1. hexagonal PbI2(0001) [4H polytype]/cubic CdTe(111)A, fit 2: r²SCAN+rVV10 work of interfacial separation 0.244 J/m², shortest distance across the interface 3.44 angstrom, interfacial dipole -0.353 eV
2. rock-salt NbN(100)/cubic NbC(100): r²SCAN+rVV10 work of interfacial separation 3.39 J/m², shortest distance across the interface 2.18 angstrom, contact potential difference Φ(NbN) − Φ(NbC) -0.472 eV
3. Bi(0001) on Si-ended Ti3SiC2(0001) (312 MAX structure): r²SCAN+rVV10 work of separation (WoS) 0.880 J/m², min(W_sep, 2γ_metal) 0.622 J/m², angle of contact 0 deg, vertical distance across the interface 2.24 angstrom
4. I41/amd Sn(101) on P63/mmc V2AlC(0001): r²SCAN+rVV10 work of interfacial separation 3.38 J/m², shortest distance across the interface 2.73 angstrom, contact potential difference Φ(Sn) − Φ(V2AlC) -0.555 eV
5. spinel ZnRh2O4(100)/tetragonal SrHCl(001): r²SCAN+rVV10 work of interfacial separation 1.14 J/m², shortest distance across the interface 2.33 angstrom, interfacial dipole 0.121 eV
6. tetragonal Ca4Sb2O(001)/tetragonal CaO2(001): r²SCAN+rVV10 work of interfacial separation 2.72 J/m², shortest distance across the interface 2.21 angstrom, interfacial dipole -0.0264 eV
7. rhombohedral HgIn(01-12)/B3 AlSb(110): r²SCAN+rVV10 (remark: this method failed a lab check: work of separation) work of interfacial separation 0.732 J/m²
8. Im-3m Cr(110) on R3m CsGeI3(11-20): r²SCAN+rVV10 (remark: this method failed a lab check: work of separation) work of interfacial separation 1.45 J/m²